Calculated properties

[r2SCAN] monoclinic Cu₂NiSnO₄ (P2/m), substitutional Co impurity at the Cu site (site 2 of 2), 12.5% Co doping: net spin moment of the cell = 10 μB, largest spin moment on one atom = 1.912 μB
[r2SCAN+D3(BJ)-ATM] scheelite-type zirconium silicate, substitutional vanadium impurity at the Si site, site fraction 1/4: net spin moment of the cell = 1 μB, largest spin moment on one atom = 0.782 μB
[BLYP] karrooite (magnesium dititanate) (Cmcm), substitutional vanadium impurity at the Ti site, site fraction 1/12: net spin moment of the cell = 1 μB, largest spin moment on one atom = 0.883 μB
[mBJ] tetragonal AlBN₂ (P4̄m2), neutral missing N atom (next to 2 Al and 2 B), calculated in a cell of 32 atoms (remark: doubtful): net spin moment of the cell = 0.500 μB, largest spin moment on one atom = 0.122 μB
[LDA] orthorhombic Cs₂As₃ (Fmmm), neutral As self-interstitial, calculated in a cell of 30 atoms (remark: doubtful): net spin moment of the cell = 0.077 μB, largest spin moment on one atom = 0.020 μB
[TASK] triclinic Ca₂Ru₃O₈ (P1), substitutional Ir impurity at the Ru site (site 2 of 3), site fraction 1/6: net spin moment of the cell = 7 μB, largest spin moment on one atom = 1.693 μB
[r2SCAN] tetragonal BaHfN₂ (P4/nmm), substitutional In impurity at the Hf site, site fraction 1/8 (remark: doubtful: the moment doesn't fit the electron count, so bands are partly filled on this k-mesh): net spin moment of the cell = 0.704 μB, largest spin moment on one atom = 0.201 μB
[PBEsol] cubic aluminum nitride (F4̄3m), substitutional Te impurity at the Al site, site fraction 1/27 (remark: doubtful): net spin moment of the cell = 0.333 μB, largest spin moment on one atom = 0.026 μB
[LDA] rhombohedral Na₂LiIrCl₆ (R3), substitutional Pb impurity at the Na site (site 1 of 2), site fraction 1/8: net spin moment of the cell = 0.997 μB, largest spin moment on one atom = 0.164 μB
[PBEsol] tetragonal KLaTi₂O₆ (P4/mmm), substitutional N impurity at the O site (site 3 of 3), 8.33% N doping: net spin moment of the cell = 1 μB, largest spin moment on one atom = 0.445 μB
[PBEsol] cuprite (cuprous oxide), substitutional Ge impurity at the Cu site, 6.25% Ge doping (remark: doubtful): net spin moment of the cell = 0.310 μB, largest spin moment on one atom = 0.025 μB
[r2SCAN] RbAgZnSe2 (C2/m), Pb substituting for Ag, 1 in 6: net spin moment of the cell = 1 μB, largest spin moment on one atom = 0.320 μB
[PBEsol] In4Ga2AsSb5 (P3m1), Hg substituting for In (site 2 of 4), 1 in 12 (remark: doubtful): net spin moment of the cell = 0.314 μB, largest spin moment on one atom = 0.030 μB
[HSE06] FrScSe2 (P63/mmc), Bi substituting for Se, 1 in 16 (remark: doubtful): net spin moment of the cell = 0.000 μB, largest spin moment on one atom = 0.000 μB
[LDA] Sr2CaO3 (P-3m1), Rb substituting for Sr, 1 in 8 (remark: doubtful: the moment doesn't fit the electron count, so bands are partly filled on this k-mesh): net spin moment of the cell = 0.743 μB, largest spin moment on one atom = 0.081 μB
[PBEsol+U] hexagonal germanium dioxide, substitutional Ni impurity at the Ge site, 11.1% Ni doping: net spin moment of the cell = 4 μB, largest spin moment on one atom = 2.123 μB
[HLE16] double perovskite MgLa₂GeO₆, substitutional Cd impurity at the La site, site fraction 1/6 (remark: doubtful): net spin moment of the cell = 0.009 μB, largest spin moment on one atom = 0.049 μB
[vdW-DF-C09] rhombohedral MoInF₆ (R3̄), substitutional Nb impurity at the Mo site, site fraction 1/4: net spin moment of the cell = 11 μB, largest spin moment on one atom = 2.403 μB
[PBEsol] cubic MgNbRuAl (F4̄3m), neutral Ru-on-Al antisite defect, calculated in a cell of 32 atoms (remark: doubtful: the moment doesn't fit the electron count, so bands are partly filled on this k-mesh): net spin moment of the cell = 4.108 μB, largest spin moment on one atom = 1.503 μB
[optB88-vdW+U] cubic Fr₂NiCl₆ (Fm3̄m), neutral interstitial Cu atom, calculated in a cell of 36 atoms (remark: doubtful): net spin moment of the cell = 0.999 μB, largest spin moment on one atom = 1.173 μB
[LDA] trigonal ZrTi₂Sn₂S₁₀ (P3m1), substitutional N impurity at the S site (site 6 of 10), site fraction 1/30: net spin moment of the cell = 1 μB, largest spin moment on one atom = 0.750 μB
[PBEsol] hexagonal FrMnCl₃ (P6₃/mmc), substitutional Bi impurity at the Mn site, site fraction 1/6: net spin moment of the cell = 24 μB, largest spin moment on one atom = 4.390 μB
[PBEsol+SOC] chalcopyrite silver aluminum sulfide (I4̄2d), substitutional Ti impurity at the Al site, site fraction 1/8: net spin moment of the cell = 0.999 μB, largest spin moment on one atom = 0.803 μB, largest orbital moment on one atom, in size = 0.031 μB
[PBEsol] Mg2Ni3O8 (C2/m), N substituting for O (next to 1 Mg and 2 Ni), 1 in 16: net spin moment of the cell = 1 μB, largest spin moment on one atom = 0.618 μB